{"formula": "first transition state in the aqueous cleavage of the Y-O bond of Y(OH)2(H2O)-OSi(OH)3 (a cluster model of a silicate of Y) by HF2⁻", "case": "3 further explicit waters, etchant at 1 mol/L, a path on which the metal first binds the new group; at this point: Y-F forms", "xc": "ωB97M-V/SMD//B3LYP-D4", "Y-O WBO (bond to leaving group)": 0.60, "IAO charge on the central Y atom [e]": 1.41, "charge of the departing O atom in the intrinsic atomic orbital basis [e]": -1.02, "Wiberg bond index (WBI) for the incipient Y–F bond": 0.10}
{"formula": "GaInO4Zn", "sg": "P2/m, No. 10", "case": "Rh_Ga, with its cations ordered, net spin 0 μB at charge +2 and 1 μB at charge +1", "xc": "DFT (r2SCAN)", "remark": "a lower electronic state was found; one charge would lose its carrier to a band; such values missed their lab check", "full width at half maximum of the emission band at 0 K for electron capture at charge +2 [eV]": 0.48}
{"formula": "isolated C⁰–Hf⁰ atom pair", "case": "lowest electronic state found, spin-unrestricted", "xc": "scalar-relativistic Hartree-Fock", "remark": "unlike r2SCAN's", "difference between the numbers of majority- and minority-spin electrons at 0.25 Å": 2, "difference between the numbers of majority- and minority-spin electrons at 0.3 Å": 2, "difference between the numbers of majority- and minority-spin electrons at 0.35 Å": 2, "difference between the numbers of majority- and minority-spin electrons at 0.6 Å": 2, "difference between the numbers of majority- and minority-spin electrons at 1.2 Å": 2}
{"formula": "slab model of the orthorhombic Pca21 Hf0.5Zr0.5O2 (111) surface (free-standing, 5 cation layers)", "case": "polar axis c, Hf and Zr in alternate planes, with 1 NH3 taken up on each face per 45 Å² cell", "xc": "r2SCAN+rVV10", "remark": "not checked against measurements; sensitive to the arrangement of H; the k-mesh can miss a band edge", "ionization potential E_vac − E_VBM at the positively polarized surface [eV]": 4.27, "ionization potential of the negatively polarized surface [eV]": 5.81, "electron affinity of the positive polar surface [eV]": 1.29, "electron affinity of the negative polar surface [eV]": 2.83, "computed electronic band gap (counting any surface states) [eV]": 3.0}
{"formula": "H-covered GaN(0001)-2×2 with N adatoms", "case": "reaction H* + H* → H2(g) (recombinative desorption) at an adatom and the nearest rest atom (N-H and Ga-H), 1.05 nm² cell", "xc": "transition-state theory on HSE06-D3(BJ)//r2SCAN+rVV10", "remark": "r2SCAN+rVV10 missed its lab check on barriers", "log10(k/s⁻¹) at 700 °C": -2.5, "log10(k/s⁻¹) at 900 °C": 0.2, "log10(k/s⁻¹) at 1100 °C": 2.2}
{"formula": "Si(110) covered with hydrogen except at the reacting site", "case": "band of the torsion of SiH bonded to Si (mixed with the bend of H bonded to two Si; one mode per cell) at the reacting site after the step SiH3* → SiH* + H2(g) (at two bonded surface atoms (Si-SiH3 and Si-H)), 1.3 nm² cell", "xc": "r2SCAN+rVV10", "remark": "not checked against measurements; this method's intensities are noisy on Si and Ge, and weak ones by twofold or more; the product may have lower forms", "IR intensity per cell from the dynamic dipole normal to the surface [km/mol]": 0.9}
{"formula": "tetragonal O2Zr", "case": "vanadium incorporated on the Zr sublattice", "xc": "DD-RSH-CAM", "remark": "less sure for a partly filled d or f shell; a charge may not be stable; this method missed its lab check", "donor level (+1/0) above Ev [eV]": 2.80, "donor level (+1/0) below Ec [eV]": 3.87, "acceptor level (0/-1) above Ev [eV]": 2.99, "acceptor level (0/-1) below Ec [eV]": 3.67}
{"formula": "reaction SiH3Cl* → SiH3* + Cl* on Si-terminated NiSi2(111) precovered with 3.3 (EtCp) per nm²", "case": "1.54 nm² cell", "xc": "harmonic transition-state theory on rev-vdW-DF2", "remark": "this method missed its lab check on clean surfaces' barriers; the layer has a lower arrangement that the search missed; the barrier may be too high, as the path starts above the reactants' lowest state; the surface itself rearranges; the search may have missed a lower arrangement of the layer", "log₁₀ of the forward rate constant kf (s⁻¹) at 200 °C": -4.0, "log₁₀ of the forward rate constant kf (s⁻¹) at 300 °C": -1.4, "log₁₀ of the forward rate constant kf (s⁻¹) at 400 °C": 0.5, "log10(sr) at 300 °C, with sr the reactive sticking coefficient without blocking by the layer": -14.3}
{"formula": "a-In–Ga–Zn–O with cation ratio In:Ga:Zn = 3:1:1", "case": "In atom (bonded to 6 O at 2.06 to 2.40 Å), defect-free, quenched sample 3", "xc": "DFT (r2SCAN)", "remark": "such values missed their lab check, which had only other elements; a learned potential made the glass", "¹¹⁵In quadrupolar coupling constant C_Q [MHz]": -241, "asymmetry ηQ of the quadrupole coupling tensor": 0.67}
{"formula": "coherent periodic TiO2/GeO2 multilayer in the anatase structure with (001)-oriented layers", "case": "2 and 2 cation planes in turn, stress-free, space group P21/m, the ideal anatase cell's axes a ≤ b", "xc": "r2SCAN+rVV10", "remark": "this method missed its lab check", "a-axis soft-mode frequency [cm⁻¹]": 288, "b-axis soft-mode frequency [cm⁻¹]": 310, "soft-mode frequency along the c axis [cm⁻¹]": 460, "relative contribution of the soft mode to the lattice dielectric constant along a": 0.41, "b-axis soft-mode contribution normalized to the b-axis ionic dielectric constant": 0.52, "soft-mode fraction of the ionic dielectric constant along c": 0.98}
{"formula": "the aqueous cleavage of the Ge-O bond of Ge(OH)2F-OGe(OH)3 (a cluster model of GeO2) by H3PO4", "case": "3 further explicit waters, etchant at 1 mol/L, associative path", "xc": "ωB97M-V/C-PCM//B3LYP-D4", "remark": "this method missed its lab check", "Gibbs free energy barrier at 25 °C (largest rise from the reactants or any preceding minimum) [kJ/mol]": 59.2, "log10 of the per-bond transition state theory rate in s⁻¹ at 25 °C in 1 M etchant": 2.4}
{"formula": "Mo(cyclo[CCHCHCHCH])* → Mo* + cyclo[CCHCHCHCH]* on Si-terminated Mo3Si(110)", "xc": "optB88-vdW//rev-vdW-DF2", "remark": "this method puts whole depositions too far uphill", "reaction energy with each species adsorbed separately [eV]": 1.55}
{"formula": "α-quartz SiO2(0001) with 9.7 geminal silanols per nm²", "case": "etch step (*O)Si(OH)3 + HF(g) → *OH + SiF(OH)3(g) (HF breaking the last Si-O back bond; once the site has reacted with 1 H2O), 1.44 nm² cell", "xc": "rev-vdW-DF2//r2SCAN+rVV10", "remark": "r2SCAN+rVV10 missed its lab check on barriers", "forward barrier from the adsorbed state [eV]": 1.09, "relative TS energy (separated reactants = 0) [eV]": 0.80, "E(TS) − E(adsorbed products) [eV]": 1.59, "largest forward energy span between any two states of the reaction profile, including desorption [eV]": 1.16}
{"formula": "Te_i (intralayer) in free-standing monolayer 2H-MoTe2", "xc": "rev-vdW-DF2", "remark": "the same atoms are lower as another defect; not checked against measurements", "binding energy of the free neutral atom to the sheet (positive if bound) [eV]": -0.89}
{"formula": "porous organosilicate glass (SiCOH) with two methyl groups to three Si (modelled as Si27C18O45H54)", "case": "reaction Si-O + NH3 → Si-NH2 + H-O of one molecule with one Si-O bond, at one 1.63 Å bond picked for a low product, with the attacked Si bonded to 3 O and 1 C, and the leaving O to 2 Si at an angle of 138° to the bond, at the transition state", "xc": "r2SCAN+rVV10", "remark": "the glass is a bond-switching model", "net Bader charge of the silicon atom under attack [e]": 3.13, "net Bader charge on the departing O [e]": -1.56, "net Bader charge on the reacting molecule's N [e]": -1.46, "atoms-in-molecules (AIM) net charge of the transferred hydrogen [e]": 0.57}
{"formula": "w-AlN:(Ti,C) with Ti substituting 8.33% of cations and C substituting 8.33% of anions", "case": "stress-free, one quasi-random Al44Ti4C4N44 cell", "xc": "r2SCAN+rVV10", "Bader charge of Al (average) [e]": 2.49, "Bader charge of Ti (average) [e]": 1.94, "Bader charge of N (average) [e]": -2.44, "Bader charge of C (average) [e]": -2.51}
{"formula": "intermediate in the aqueous cleavage of the Si-C bond of Si(OH)3-CH2OH (a cluster model of a low-k film, as made or after a plasma) by HF", "case": "3 further explicit waters, etchant at 1 mol/L, associative path; at this point: adduct", "xc": "B3LYP-D4/C-PCM", "Si(central)–C(leaving) bond length [Å]": 1.899, "Si–F distance to the incoming group [Å]": 1.691, "new bond–leaving group bond angle [degrees]": 93}
{"formula": "aqueous cleavage of the Si-O bond of Si(OH)3-OH by HF with HCl", "case": "3 further explicit waters, etchant at 1 mol/L, its parts already together, associative path", "xc": "ωB97M-V/C-PCM//B3LYP-D4", "remark": "this method missed its lab check", "Gibbs free energy change from the isolated reactants to transition state 3 (silicon–oxygen bond scission) at 25 °C [kJ/mol]": 13.8, "product-complex free energy at 25 °C, referenced to the free reactants [kJ/mol]": -13.2}
{"formula": "amorphous In-Ga oxide (In:Ga = 3:1)", "case": "O atom (bonded to 3 In and 1 Ga; 2.70 Å from the defect) at an O vacancy holding one H (charge -1; as H on metal; the missing O was bonded to 3 In and 1 Ga; nearest metals Ga at 1.6 Å, In at 2.3 Å, In at 2.6 Å, In at 3.0 Å and In at 3.6 Å)", "xc": "LAK on r2SCAN geometries", "remark": "such values missed their lab check; a learned potential made the glass; it may ionize in a larger cell; metals trap two of the electrons, and in HSE06 such forms are almost never as stable as charge +1", "¹⁷O quadrupole coupling constant (C_Q) [MHz]": 3.05}
{"formula": "zinc-blende BP", "sg": "F-43m, No. 216", "case": "Ge_B, charge +1, no free-carrier scattering, 1e20 defects/cm³", "xc": "PBEsol (partly with r2SCAN force constants) + T-matrix and Boltzmann transport", "remark": "the same calculation in r2SCAN missed its lab check on dopants that give free carriers; from a small supercell, whose images affect the defect strongly", "mean phonon-defect scattering rate τ⁻¹ at 1.5 THz from the mass perturbation VM alone [ns⁻¹]": 0.17, "mean phonon-defect scattering rate τ⁻¹ at 2 THz from the mass perturbation VM alone [ns⁻¹]": 0.61, "mean phonon-defect scattering rate τ⁻¹ at 3 THz from the mass perturbation VM alone [ns⁻¹]": 4.6, "mean phonon-defect scattering rate τ⁻¹ at 4 THz from the mass perturbation VM alone [ns⁻¹]": 31, "mean phonon-defect scattering rate τ⁻¹ at 6 THz from the mass perturbation VM alone [ns⁻¹]": 180, "mean phonon-defect scattering rate τ⁻¹ at 8 THz from the mass perturbation VM alone [ns⁻¹]": 74}
{"formula": "wurtzite ZnO with Sc on 4.17% of the cation sites and compensating vacancies on 2.08% of the cation sites", "case": "stress-free, one quasi-random Zn45Sc2O48 cell, lowest unconstrained path found for polarization reversal in 48 formula units", "xc": "HSE06 on r2SCAN+rVV10 geometries", "remark": "not checked against measurements", "polarisation switching barrier [meV per formula unit]": 40.5}
{"formula": "BN", "sg": "F-43m, No. 216", "case": "Ti_i, in the growth that favours it most, with chemical potentials relative to the elements of -1.97 eV for Ti", "xc": "r2SCAN with HSE06 band edges", "remark": "a lower state may be missing; not converged with the cell's size; not checked against measurements", "formation energy (charge 0, Fermi level at VBM) [eV]": 17.88, "formation energy (charge -1, Fermi level at VBM) [eV]": 23.21}
{"formula": "gas-phase reaction ReCl(CO)5 → ReCl(CO)4 + CO", "xc": "a collision-limit estimate on ωB97M(2)//PBE0-D3(BJ)", "remark": "not checked against measurements", "upper-limit estimate of log10(k∞ / s⁻¹) at T = 200 °C": 4.0, "upper-limit estimate of log10(k∞ / s⁻¹) at T = 300 °C": 6.5, "upper-limit estimate of log10(k∞ / s⁻¹) at T = 400 °C": 8.2}
{"formula": "the gas-phase reaction SiEt4 + H2O → SiEt3(OH) + C2H6", "xc": "transition-state theory on r2SCAN-D4//PBE0-D3(BJ)", "remark": "not checked against measurements; the barrier from the reactants' complex may be much higher", "lg(k′/s⁻¹) at 200 °C and 100 Pa coreactant partial pressure, pseudo-first-order": -18.7, "lg(k′/s⁻¹) at 300 °C and 100 Pa coreactant partial pressure, pseudo-first-order": -14.9, "lg(k′/s⁻¹) at 400 °C and 100 Pa coreactant partial pressure, pseudo-first-order": -12.3}